Computed values

[mBEEF] SrAuAl2Ge (I4mm), at 0.5 gigapascals: density of states within about 0.2 eV of the Fermi level = 0.250 states/eV per atom
[DFT (r2SCAN)] Ag3Al5 (Pmmm): density of states within about 0.2 eV of the Fermi level = 0.338 states/eV per atom
[rSCAN] CoTi3Cu4 (P4mm), [110]–[001] shear strain: +5.4%: density of states within about 0.2 eV of the Fermi level = 0.965 states/eV per atom
[rVV10] Hf4MoN4 (I4/m): density of states within about 0.2 eV of the Fermi level = 0.209 states/eV per atom
[DFT (PBEsol)] In5N2Sb3 (Imm2), at 3 gigapascals: density of states within about 0.2 eV of the Fermi level = 0.268 states/eV per atom
[DFT-LDA] FeAu8 (I4/mmm): density of states within about 0.2 eV of the Fermi level = 0.764 states/eV per atom, spin polarisation near the Fermi level = -64.41 %, largest spin moment on one atom = 2.933 μB
[DFT (r2SCAN)] CoCuAl (F-43m): density of states within about 0.2 eV of the Fermi level = 0.834 states/eV per atom, mean Fermi velocity = 3.073 10⁵ m/s
[TM] TaCrAl6 (P4/mmm): density of states within about 0.2 eV of the Fermi level = 0.235 states/eV per atom, spin polarisation near the Fermi level = -17.38 %, largest spin moment on one atom = 1.652 μB
[r²SCAN+SOC] Fe2CoNi (P4/mmm), lattice parameters set to Fe2NiPt values: density of states within about 0.2 eV of the Fermi level = 0.935 states/eV per atom, largest spin moment on one atom = 2.963 μB, largest orbital moment on one atom, in size = 0.088 μB
[DFT (PBEsol)] Ti5Ga2N3 (R-3m), at 2 gigapascals: density of states within about 0.2 eV of the Fermi level = 0.507 states/eV per atom
[hybrid DFT (HSE06)] Sc4RuPd2Zn (R-3m): density of states within about 0.2 eV of the Fermi level = 0.443 states/eV per atom, shear modulus (Hill average) = 50.83 GPa, Young's modulus (Hill average) = 132.3 GPa, elastic constant C11 = 179.7 GPa, elastic constant C12 = 83.81 GPa, elastic constant C13 = 75.73 GPa
[r²SCAN+SOC] Pd8AgAu (P2/m): density of states within about 0.2 eV of the Fermi level = 1.608 states/eV per atom
[hybrid DFT (HSE06)] CrCo (P-6m2): density of states within about 0.2 eV of the Fermi level = 0.684 states/eV per atom, mean Fermi velocity = 5.996 10⁵ m/s, energy relative to the P4/mmm structure = 186.2 meV/atom
[DFT (r2SCAN)] Pt4In3Ge (I4/mmm): density of states within about 0.2 eV of the Fermi level = 0.352 states/eV per atom
[DFT (PBEsol)] δ′-Ti2N, under uniaxial strain of +2.4% in the [001] direction, other dimensions fixed: density of states within about 0.2 eV of the Fermi level = 0.398 states/eV per atom, energy relative to the unstrained cell = 6.368 meV/atom, uniaxial stress, positive in tension = 7.083 GPa
[TM] Hf4C3O (R-3m): density of states within about 0.2 eV of the Fermi level = 0.275 states/eV per atom
[DFT (PBEsol)] Ge3Si4C3 (Cm), biaxially strained by +1% in the (100) plane: density of states within about 0.2 eV of the Fermi level = 0.108 states/eV per atom, energy relative to the unstrained cell = 1.133 meV/atom, mean in-plane stress, positive in tension = 1.401 GPa
[optB88-vdW] MgAuSb (P63/mmc): density of states within about 0.2 eV of the Fermi level = 0.253 states/eV per atom
[DFT (PBEsol)] W2IrAg (Pmm2), at 4 gigapascals: density of states within about 0.2 eV of the Fermi level = 0.650 states/eV per atom, mean Fermi velocity = 3.953 10⁵ m/s
[DFT (r2SCAN)] Sc4AuNi2Zn (R-3m): density of states within about 0.2 eV of the Fermi level = 0.708 states/eV per atom
[TM] Co3Pd5 (P4/mmm), biaxially strained by +3% in the (001) plane: density of states within about 0.2 eV of the Fermi level = 0.948 states/eV per atom, spin polarisation near the Fermi level = -71.55 %, largest spin moment on one atom = 2.064 μB
[DFT-LDA] Mg2PtPd3 (Cmmm): density of states within about 0.2 eV of the Fermi level = 0.470 states/eV per atom
[DFT (PBEsol)] VCu2Ge (I4/mmm), under uniaxial strain of +2% in the [110] direction, other dimensions fixed: density of states within about 0.2 eV of the Fermi level = 0.856 states/eV per atom, mean Fermi velocity = 3.245 10⁵ m/s, energy relative to the unstrained cell = 4.586 meV/atom, uniaxial stress, positive in tension = 5.903 GPa
[SOGGA] HfZr2CoNi2Al3 (Amm2): density of states within about 0.2 eV of the Fermi level = 0.697 states/eV per atom
[GAM] Ti2GaC (R3m), ε_[1-100] = +2%, uniaxial: density of states within about 0.2 eV of the Fermi level = 0.320 states/eV per atom, mean Fermi velocity = 4.514 10⁵ m/s
[DFT (r2SCAN)] Y3Mg4Al2 (C2/m), on the lattice of Y3In4Al2: density of states within about 0.2 eV of the Fermi level = 0.696 states/eV per atom
[r²SCAN+rVV10] Nb4V2Mo3 (P-3m1), biaxially strained by +1% in the (0001) plane: density of states within about 0.2 eV of the Fermi level = 1.009 states/eV per atom
[hybrid DFT (HSE06)] HfFeAl5 (P4/mmm), at 5 gigapascals: density of states within about 0.2 eV of the Fermi level = 0.275 states/eV per atom
[DFT (PBEsol)] Zr3C2 (P4/mbm): density of states within about 0.2 eV of the Fermi level = 0.550 states/eV per atom, shear modulus (Hill average) = 114.8 GPa, Young's modulus (Hill average) = 284.7 GPa, elastic constant C11 = 367.7 GPa, elastic constant C12 = 83.89 GPa, elastic constant C13 = 100.6 GPa
[hybrid DFT (HSE06)] TaW2Al6 (C222): density of states within about 0.2 eV of the Fermi level = 0.459 states/eV per atom
[DFT (PBEsol)] Fe4CoIn2 (R-3m), ε_[0001] = +0.75%, uniaxial: density of states within about 0.2 eV of the Fermi level = 0.660 states/eV per atom, spin polarisation near the Fermi level = -18.46 %, largest spin moment on one atom = 2.430 μB, energy relative to the unstrained cell = 0.474 meV/atom, uniaxial stress, positive in tension = 1.538 GPa
[optB88-vdW] W2N3Br3 (Pm): density of states within about 0.2 eV of the Fermi level = 0.371 states/eV per atom